{"formula": "Cu2O(100) with 5.6 bridging OH per nm² (a model of copper's native oxide)", "case": "reaction O-H* + MoO2(acac)2 → O-MoO2(acac)* + Hacac (MoO2(acac)2 = bis(acetylacetonato)dioxomolybdenum), 1.43 nm² cell, gas at 10 Pa", "xc": "transition-state theory on optB88-vdW//r²SCAN+rVV10", "remark": "r2SCAN+rVV10 missed its lab check on sticking probabilities; a lower path may exist; a structure isn't fully relaxed; crowded by its periodic images; the saddle covers only part of the step", "log10 of the net rate per site in s⁻¹ at 150 °C, ignoring competing reactions": 4.1, "log10 of the net rate per site in s⁻¹ at 250 °C, ignoring competing reactions": 4.0, "log10 of the net rate per site in s⁻¹ at 350 °C, ignoring competing reactions": 3.2, "log10 of the net rate per site in s⁻¹ at 450 °C, ignoring competing reactions": 2.3}
{"formula": "bare W(110) slab", "case": "reaction HfCl4 → HfCl3* + Cl* at a full inhibitor layer of benzoic acid (bound by PhCOOH → C7H5O2* + ½ H2; 2.0 per nm²), in-plane cell area 1.48 nm², pressure of the gas 10 Pa", "xc": "transition-state theory on rev-vdW-DF2//r²SCAN+rVV10", "remark": "not checked against measurements; from a constrained structure, not a true saddle; no saddle was found; the inhibitors move aside, over an unknown barrier; the product can fall back, so it assumes a further step that takes 1 s; with estimated vibrations", "log10 of the net rate per site in s⁻¹ at 150 °C, ignoring competing reactions": -7.1, "log10 of the net rate per site in s⁻¹ at 250 °C, ignoring competing reactions": -8.4, "log10 of the net rate per site in s⁻¹ at 350 °C, ignoring competing reactions": -9.3}
{"formula": "bare Mo(110) slab", "case": "reaction MoCl5 → MoCl4* + Cl* at a full inhibitor layer of octylphosphonic acid (bound by OctPO3H2 → PC8H18O3* + ½ H2; 5.9 per nm²), less one molecule per cell,, in-plane cell area 1.54 nm², pressure of the gas 10 Pa", "xc": "transition-state theory on r²SCAN+rVV10", "remark": "not checked against measurements; a product has no bond to the surface, and might desorb; each molecule is taken to wait as the bound ion; from a constrained structure, not a true saddle; the adsorbed precursor is ionized, so this holds only at about one per cell; the reference layer relaxed to a lower form; the top may be a constrained point on the way into the layer; with estimated vibrations", "log10 of the net rate per site in s⁻¹ at 250 °C, ignoring competing reactions": -4.4, "log10 of the net rate per site in s⁻¹ at 400 °C, ignoring competing reactions": -2.5, "log10 of the net rate per site in s⁻¹ at 550 °C, ignoring competing reactions": -2.2}
{"formula": "bare TiN(100) slab", "case": "reaction [C6H6N]* + TiI4 → I* + [C6H6N]TiI3* at a full inhibitor layer of aniline (bound by aniline → C6H6N* + ½ H2; 4.5 per nm²), in-plane cell area 1.78 nm², pressure of the gas 10 Pa", "xc": "transition-state theory on rev-vdW-DF2//r²SCAN+rVV10", "remark": "not checked against measurements; a higher saddle may lie on the way; a product has no bond to the surface, and might desorb; from a constrained structure, not a true saddle; other bonds change too; the product can fall back, so it assumes a further step that takes 1 s; with estimated vibrations", "log10 of the net rate per site in s⁻¹ at 250 °C, ignoring competing reactions": -21.2, "log10 of the net rate per site in s⁻¹ at 400 °C, ignoring competing reactions": -16.9, "log10 of the net rate per site in s⁻¹ at 550 °C, ignoring competing reactions": -15.7}
{"formula": "OH-terminated amorphous SiO2 (4.1 OH nm⁻²)", "case": "reaction O-H* + MoO2Cl2 → O-MoO2Cl* + HCl at a full inhibitor layer of phenol (bound by phenol + OH* → C6H5O* + H2O; 4.1 per nm²), less one molecule per cell,, in-plane cell area 1.45 nm², pressure of the gas 10 Pa", "xc": "transition-state theory on ωB97M-V//r²SCAN+rVV10", "remark": "not checked against measurements; one patch of a glass that a learned potential made; the slab has a lower form; with estimated vibrations", "log10 of the net rate per site in s⁻¹ at 250 °C, ignoring competing reactions": -9.5, "log10 of the net rate per site in s⁻¹ at 400 °C, ignoring competing reactions": -7.6, "log10 of the net rate per site in s⁻¹ at 550 °C, ignoring competing reactions": -6.3}
{"formula": "wurtzite-type CoO(0001) surface with a bridging OH coverage of 5.7 nm⁻² (model of the native oxide of Co)", "case": "reaction O-[C3H9Si]* + Hf(NMe2)4 → O-Hf(NMe2)3* + [C3H9Si]NMe2 (Hf(NMe2)4 = tetrakis(dimethylamido)hafnium) at a full inhibitor layer of (dimethylamino)trimethylsilane (bound by SiMe3(NMe2) + H* → SiC3H9* + C2H7N; 2.8 per nm²), less one molecule per cell,, in-plane cell area 1.40 nm², pressure of the gas 10 Pa", "xc": "transition-state theory on rev-vdW-DF2//r²SCAN+rVV10", "remark": "not checked against measurements; this method nearly closes the oxide's gap; with estimated vibrations", "log10 of the net rate per site in s⁻¹ at 150 °C, ignoring competing reactions": -13.9, "log10 of the net rate per site in s⁻¹ at 250 °C, ignoring competing reactions": -12.7, "log10 of the net rate per site in s⁻¹ at 350 °C, ignoring competing reactions": -11.8}
{"formula": "bare Cu(111) slab", "case": "reaction AlEt3 → AlEt2* + Et* (AlEt3 = triethylaluminium) at a full inhibitor layer of aniline (bound by aniline → C6H6N* + ½ H2; 5.4 per nm²), in-plane cell area 1.48 nm², pressure of the gas 10 Pa", "xc": "transition-state theory on rev-vdW-DF2//r²SCAN+rVV10", "remark": "not checked against measurements; a structure isn't fully relaxed; a surface atom is drawn up, over an unknown barrier; an inhibitor lifts off the surface, over an unknown barrier; from a constrained structure, not a true saddle; includes a rearrangement of the surface; the final products' energy is unknown; the inhibitors move aside, over an unknown barrier; with estimated vibrations", "log10 of the net rate per site in s⁻¹ at 150 °C, ignoring competing reactions": -44.4, "log10 of the net rate per site in s⁻¹ at 250 °C, ignoring competing reactions": -36.3, "log10 of the net rate per site in s⁻¹ at 350 °C, ignoring competing reactions": -30.7}
{"formula": "amorphous Si3N4 with 4.3 NH2 and 4.3 NH per 100 Å² of surface", "case": "reaction N-H* + HfCl4 → N-HfCl3* + HCl at a full inhibitor layer of phenol (bound by phenol → C6H5O* + H*; 1.7 per nm²), less one molecule per cell,, in-plane cell area 1.16 nm², pressure of the gas 10 Pa", "xc": "transition-state theory on HSE06-D3(BJ)//r²SCAN+rVV10", "remark": "not checked against measurements; its edge-sharing tetrahedra may be unusually reactive; one patch of a glass that a learned potential made; the slab has a lower form; with estimated vibrations", "log10 of the net rate per site in s⁻¹ at 150 °C, ignoring competing reactions": 2.9, "log10 of the net rate per site in s⁻¹ at 250 °C, ignoring competing reactions": 4.1, "log10 of the net rate per site in s⁻¹ at 350 °C, ignoring competing reactions": 4.1}
{"formula": "OH-terminated amorphous HfO2 (6.7 OH nm⁻²)", "case": "reaction Hf(NEtMe)4 → HfC12H32N4(H)* (in which the surface's O-H bond parts, with what it took from the surface in brackets; Hf(NEtMe)4 = tetrakis(ethylmethylamido)hafnium) at a full inhibitor layer of butanethiol (bound by BuSH + OH* → C4H9S* + H2O; 3.3 per nm²), less one molecule per cell,, in-plane cell area 1.19 nm², pressure of the gas 10 Pa", "xc": "transition-state theory on HSE06-D3(BJ)//r²SCAN+rVV10", "remark": "not checked against measurements; from a constrained structure, not a true saddle; one patch of a glass that a learned potential made; the product can fall back, so it assumes a further step that takes 1 s; with estimated vibrations", "log10 of the net rate per site in s⁻¹ at 150 °C, ignoring competing reactions": 0.2, "log10 of the net rate per site in s⁻¹ at 250 °C, ignoring competing reactions": -3.3, "log10 of the net rate per site in s⁻¹ at 350 °C, ignoring competing reactions": -5.7}
{"formula": "hydroxylated monoclinic ZrO2(-111), with 4.5 bridging OH per nm²", "case": "reaction O-H* + Zr(NMe2)4 → O-Zr(NMe2)3* + HNMe2 (Zr(NMe2)4 = tetrakis(dimethylamido)zirconium) at a full inhibitor layer of butanethiol (bound by BuSH + OH* → C4H9S* + H2O; 3.0 per nm²), less one molecule per cell,, 1.33 nm² cell, gas at 10 Pa", "xc": "transition-state theory on ωB97M-V//r²SCAN+rVV10", "remark": "not checked against measurements; an unconfirmed saddle; other bonds change too; with estimated vibrations", "log10 of the net rate per site in s⁻¹ at 150 °C, ignoring competing reactions": 4.2, "log10 of the net rate per site in s⁻¹ at 250 °C, ignoring competing reactions": 3.9, "log10 of the net rate per site in s⁻¹ at 350 °C, ignoring competing reactions": 2.3}
{"formula": "Si0.5Ge0.5(100), with OH on each dimer's Si and H on its Ge, on alternate sides of the row", "case": "reaction O-H* + Ru(EtCp)2 → O-Ru(EtCp)* + EtCpH (Ru(EtCp)2 = bis(ethylcyclopentadienyl)ruthenium) at a full inhibitor layer of (dimethylamino)trimethylsilane (bound by SiMe3(NMe2) + H* → SiC3H9* + C2H7N; 3.3 per nm²), less one molecule per cell,, 1.22 nm² cell, gas at 10 Pa", "xc": "transition-state theory on rev-vdW-DF2//r²SCAN+rVV10", "remark": "not checked against measurements; one random arrangement of the alloy; with estimated vibrations", "log10 of the net rate per site in s⁻¹ at 150 °C, ignoring competing reactions": -19.2, "log10 of the net rate per site in s⁻¹ at 250 °C, ignoring competing reactions": -15.9, "log10 of the net rate per site in s⁻¹ at 350 °C, ignoring competing reactions": -13.7}
{"formula": "bare Rh(111) slab", "case": "reaction [C4H9S]* + MoCl5 → Cl* + [C4H9S]MoCl4 at a full inhibitor layer of butanethiol (bound by BuSH → C4H9S* + ½ H2; 7.0 per nm²), less one molecule per cell,, in-plane cell area 0.99 nm², pressure of the gas 10 Pa", "xc": "transition-state theory on rev-vdW-DF2//r²SCAN+rVV10", "remark": "not checked against measurements; a higher saddle may lie on the way; a lower path may exist; each molecule is taken to wait as the bound ion; from a constrained structure, not a true saddle; its electronic state is in doubt; r2SCAN+rVV10's magnetism here may be an artefact; the adsorbed precursor is ionized, so this holds only at about one per cell; the reference layer relaxed to a lower form; the true top may be higher; with estimated vibrations", "log10 of the net rate per site in s⁻¹ at 250 °C, ignoring competing reactions": -28.0, "log10 of the net rate per site in s⁻¹ at 400 °C, ignoring competing reactions": -22.1, "log10 of the net rate per site in s⁻¹ at 550 °C, ignoring competing reactions": -18.3}
{"formula": "amorphous-like RuO2 layer on Ru(0001) with 3.8 surface OH per nm² (modelling Ru's native oxide)", "case": "reaction Mo(NtBu)2(NMe2)2 → C12H29MoN4* + H* (by C-H scission; Mo(NtBu)2(NMe2)2 = bis(tert-butylimido)bis(dimethylamido)molybdenum), in-plane cell area 1.57 nm², pressure of the gas 10 Pa", "xc": "transition-state theory on optB88-vdW//r²SCAN+rVV10", "remark": "r2SCAN+rVV10 missed its lab check on sticking probabilities; includes a change of the surface's moments; its electronic state is in doubt; one patch of a glass that a learned potential made; the product can fall back, so it assumes a further step that takes 1 s; with estimated vibrations", "log10 of the net rate per site in s⁻¹ at 150 °C, ignoring competing reactions": -5.1, "log10 of the net rate per site in s⁻¹ at 250 °C, ignoring competing reactions": -4.2, "log10 of the net rate per site in s⁻¹ at 350 °C, ignoring competing reactions": -3.6, "log10 of the net rate per site in s⁻¹ at 450 °C, ignoring competing reactions": -3.2}
{"formula": "bare Ru(0001) slab", "case": "reaction [C4H10Si]* + Ru(tmm)(CO)3 → [C4H10Si]Ru(tmm)(CO)2* + CO (Ru(tmm)(CO)3 = tricarbonyl(trimethylenemethane)ruthenium) at a full inhibitor layer of butylsilane (bound by SiH3(nBu) → SiC4H10* + H2; 6.3 per nm²), in-plane cell area 1.57 nm², pressure of the gas 10 Pa", "xc": "transition-state theory on rev-vdW-DF2//r²SCAN+rVV10", "remark": "not checked against measurements; from a constrained structure, not a true saddle; the final products' energy is unknown; the reference layer relaxed to a lower form; with estimated vibrations", "log10 of the net rate per site in s⁻¹ at 150 °C, ignoring competing reactions": -110.4, "log10 of the net rate per site in s⁻¹ at 250 °C, ignoring competing reactions": -89.6, "log10 of the net rate per site in s⁻¹ at 350 °C, ignoring competing reactions": -75.4}
{"formula": "(0001)-oriented hexagonal La2O3 with a hydroxyl-terminated surface carrying 10.0 OH sites per nm²", "case": "reaction [C4H9S]* + MoCl5 → Cl* + [C4H9S]MoCl4 at a full inhibitor layer of butanethiol (bound by BuSH + OH* → C4H9S* + H2O; 5.8 per nm²), in-plane cell area 1.20 nm², pressure of the gas 10 Pa", "xc": "transition-state theory on HSE06-D3(BJ)//r²SCAN+rVV10", "remark": "not checked against measurements; a higher saddle may lie on the way; an unconfirmed saddle; its electronic state is in doubt; other bonds change too; the slab has a lower form; the surface has many forms, and lower ones may exist; with estimated vibrations", "log10 of the net rate per site in s⁻¹ at 250 °C, ignoring competing reactions": -20.6, "log10 of the net rate per site in s⁻¹ at 400 °C, ignoring competing reactions": -16.3, "log10 of the net rate per site in s⁻¹ at 550 °C, ignoring competing reactions": -13.6}
{"formula": "OH-terminated amorphous InGaZnO4 (6.9 OH nm⁻²)", "case": "reaction O-H* + Hf(MeCp)2Me(OMe) → O-Hf(MeCp)2(OMe)* + CH4 (Hf(MeCp)2Me(OMe) = methoxo(methyl)bis(methylcyclopentadienyl)hafnium), in-plane cell area 1.16 nm², pressure of the gas 10 Pa", "xc": "transition-state theory on rev-vdW-DF2//r²SCAN+rVV10", "remark": "this method missed its lab check on sticking probabilities; one patch of a glass that a learned potential made; the slab has a lower form", "log10 of the net rate per site in s⁻¹ at 150 °C, ignoring competing reactions": 3.5, "log10 of the net rate per site in s⁻¹ at 250 °C, ignoring competing reactions": 1.9, "log10 of the net rate per site in s⁻¹ at 350 °C, ignoring competing reactions": 0.7, "log10 of the net rate per site in s⁻¹ at 450 °C, ignoring competing reactions": -0.2}